DFT results

compound & space group & method & result \\
\hline
Pd2Sn & P63/mmc & r²SCAN & 4d-projected local density of states at the Fermi level per eV per palladium atom 0.31; 5s-projected local density of states at the Fermi level per eV per tin atom 0.068; 5p-projected local density of states at the Fermi level per eV per tin atom 0.45 \\
GeSe & R-3m & r2SCAN+rVV10 & 4s-projected local density of states at the Fermi level per eV per germanium atom 0.012; 4p-projected local density of states at the Fermi level per eV per germanium atom 0.014; 4p-projected local density of states at the Fermi level per eV per selenium atom 0.023 \\
SrCdP$_{4}$O$_{12}$ & P2$_{1}$/c, No. 14 & r2SCAN shifted to the HSE06 gap & RI (long-wavelength limit) 1.61; electronic part of the relative permittivity (ε$_{el}$) 2.59; refractive index at 589 nm 1.62; birefringence Δn at long wavelengths 0.005; Δn(589 nm) 0.005; V-number 77 \\
Ba$_{2}$Sr(BO$_{3}$)$_{2}$ & R$\bar{3}$m, No. 166 & r²SCAN & mean Bader charge on barium atoms 1.60 e; mean Bader charge on strontium atoms 1.63 e; mean Bader charge on boron atoms 2.39 e; mean Bader charge on oxygen atoms -1.60 e \\